First-principles data

* orthorhombic CuGe₂P₃ in Imm2, neutral Pᵢ center, 30-atom supercell, referenced to the pure elements: DFT (LDA) (remark: doubtful: it includes the strain energy of another functional's geometry) defect formation energy 2.44 eV
* Pb2AuI7 in P-1, neutral I interstitial, 30-atom cell, from the pure elements: LAK (remark: doubtful: it includes the strain energy of another functional's geometry) defect formation energy 0.91 eV
* trigonal LaYGa₂Al₂ in P3̄m1, neutral V_La center, 24-atom supercell, referenced to the pure elements: DFT-r2SCAN defect formation energy 4.36 eV
* Sr2PtPd3Ga4 in P-4m2, neutral Pt-on-Ga antisite (site 1 of 3), 30-atom cell, from the pure elements: PET-OMat-S (machine-learned potential) defect formation energy 0.21 eV
* Bi10Te3 in R-3m, neutral Bi vacancy (site 2 of 5), 52-atom cell, Bi-rich: rVV10 defect formation energy 1.58 eV
* BaPdSn3 in I4mm, neutral Pd interstitial, 25-atom cell, from the pure elements: DFT-r2SCAN defect formation energy -0.10 eV
* tetragonal Ta₃WRu₂ in P4/mmm, neutral V_Ru center, 24-atom supercell, referenced to the pure elements: SevenNet-0 (machine-learned potential) defect formation energy 2.02 eV
* tetragonal Hf₄FeIr₃ in I4/mmm, neutral Ir_Hf center, 32-atom supercell, referenced to the pure elements: DFT-r2SCAN (remark: doubtful) defect formation energy 1.71 eV
* monoclinic SnPtO₄ in P2/m, neutral Sn_Pt center, 24-atom supercell, referenced to the pure elements: DFT-r2SCAN (remark: doubtful: it includes the strain energy of another functional's geometry) defect formation energy -3.84 eV
* cubic ordered Hf₀.₅Zr₀.₅Ni₂ in F4̄3m, neutral Hf_Zr center, 24-atom supercell, referenced to the pure elements: PET-OMat-S (machine-learned potential) defect formation energy -0.14 eV
* NbPt7 in C2/m, neutral Nb-on-Pt antisite (next to 3 Nb and 9 Pt), 32-atom cell, Pt-rich: SevenNet-0 (machine-learned potential) defect formation energy 1.70 eV
* monoclinic GaAl₅P₄As₂ in Cm, neutral Ga_As center (next to 2 Al and 2 Ga), 36-atom supercell, referenced to the pure elements: DFT-PBEsol (remark: doubtful) defect formation energy 2.59 eV
* tetragonal Ti₃NbRu₄ in P4/mmm, neutral Bᵢ center, 32-atom supercell, referenced to the pure elements: DFT-HSE06 (remark: doubtful: it includes the strain energy of another functional's geometry) defect formation energy 0.22 eV
* monoclinic Cu₁₁Sb₃ in Pm, neutral V_Cu center (site 2 of 11), supercell of 28 atoms, under copper-rich conditions: vdW-DF2 (remark: doubtful: it includes the strain energy of another functional's geometry) defect formation energy -1.02 eV
* hexagonal YRh₆Si₄ in P6̄m2, neutral V_Si center (9-fold site), 33-atom supercell, referenced to the pure elements: DFT-HSE06 (remark: doubtful: it includes the strain energy of another functional's geometry) defect formation energy 5.02 eV
* HfCo2P2 in P-3m1, neutral Hf vacancy, 30-atom cell, from the pure elements: r²SCAN+rVV10 defect formation energy 3.61 eV